First-principles data

According to HSE06, trigonal CsCaSbCl$_{6}$ (space group P312, No. 149) (+1% biaxial strain in (0001), no Poisson relaxation) has a mean nearest-neighbour distance of 2.777 angstrom, a minimum distance from Sb to its nearest neighbors of 2.666 angstrom and a longest Sb bond length in the first coordination shell of 2.666 angstrom.
At the HSE06+D3 level, triclinic C$_{10}$H$_{8}$Br$_{2}$F$_{2}$Sb$_{2}$Pt (space group P$\bar{1}$, No. 2) (+2% biaxial strain in (100), no Poisson relaxation) shows a mean nearest-neighbour distance of 1.356 angstrom, a minimum distance from C to its nearest neighbors of 1.080 angstrom and a longest C bond length in the first coordination shell of 1.399 angstrom.